Simulation summary

N1 Ti1 Zr2 (R-3m) by DFT (r2SCAN) → ΔE_f -0.91 eV atom⁻¹
beta-MoGe2 (I4/mmm) by DFT (r2SCAN) → ΔE_f -0.10 eV atom⁻¹
Na2 Ni3 O5 (C2/m) by r²SCAN+U+rVV10 → ΔE_f -1.29 eV atom⁻¹
C4 Ga4 Si1 (P63mc) by DFT (r2SCAN) → ΔE_f 0.34 eV atom⁻¹
quaternary Heusler MnCoNiSn by DFT (r2SCAN) → ΔE_f -0.22 eV atom⁻¹
Sr7Mn4O13 (P21/c) by DFT (r2SCAN) → ΔE_f -2.72 eV atom⁻¹
Cs2 Cu1 Nb1 Se4 (Fddd) by r²SCAN+rVV10 → ΔE_f -1.16 eV atom⁻¹
Al1 Pr1 Tc1 (Imma) by DFT (r2SCAN) → ΔE_f -0.30 eV atom⁻¹
hexagonal CdTe by r²SCAN+rVV10 → ΔE_f -0.52 eV atom⁻¹ [measured: CdTe (F-43m): formation enthalpy -92.5 kJ/mol (single crystal, 298 K)]
half-Heusler MgCuSn by DFT (r2SCAN) → ΔE_f -0.19 eV atom⁻¹
TiTaMo (I4mm) by DFT (r2SCAN) → ΔE_f -0.07 eV atom⁻¹
Al7 Co2 Fe2 (I4/mmm) by DFT (r2SCAN) → ΔE_f -0.34 eV atom⁻¹
Al48 Ge11 O96 Ti1 (C2/m) by DFT (r2SCAN) → ΔE_f -2.98 eV atom⁻¹
Co7 Ni3 (Amm2) by DFT (r2SCAN) → ΔE_f -0.01 eV atom⁻¹
Ga1 Li2 Ni1 (F-43m) by DFT (r2SCAN) → ΔE_f -0.26 eV atom⁻¹
cubic perovskite BaVO3 by DFT (r2SCAN) → ΔE_f -2.96 eV atom⁻¹
Bi3 O18 Si6 Tl1 (P3) by r²SCANh → ΔE_f -2.36 eV atom⁻¹
Cd2 P3 Sr2 (C2/m) by DFT (r2SCAN) → ΔE_f -0.89 eV atom⁻¹
Ba24PoTe15O72 (P3m1) by DFT (r2SCAN) → ΔE_f -2.16 eV atom⁻¹
monoclinic VO2 (P21/c) by r²SCAN+U+rVV10 → ΔE_f -2.46 eV atom⁻¹ [measured: formation enthalpy -717.6 kJ/mol, or -2.479 eV/atom (alpha, monoclinic, 298 K)]
Mg8Sc15InO32 (R-3m) by r²SCAN0 → ΔE_f -3.54 eV atom⁻¹
Hf2AlSi (Amm2) by DFT (r2SCAN) → ΔE_f -0.67 eV atom⁻¹
Na2 Zn3 (Immm) by DFT (r2SCAN) → ΔE_f -0.03 eV atom⁻¹
Pd13 S2 (P-1) by DFT (r2SCAN) → ΔE_f -0.10 eV atom⁻¹